DFT results

Crystal & Symmetry & Theory & Plasma frequency [eV] & Rms Fermi velocity [×10⁵ m/s] & Resistivity times mean free path [×10⁻¹⁶ Ω m²] & Lowest plasma frequency [eV] & Highest plasma frequency [eV] & Resistivity times mean free path along best axis [×10⁻¹⁶ Ω m²] \\
\hline
Fe₅Ba₂Ge₄ & P-1 & r²SCAN & 1.16 & 1.82 & 71.8 & 0.75 & 1.46 & 48.4 \\
BiAm₃ & P6₃/mmc & r²SCAN+rVV10 & 2.65 & 2.98 & 23.8 & 2.50 & 2.92 & 19.7 \\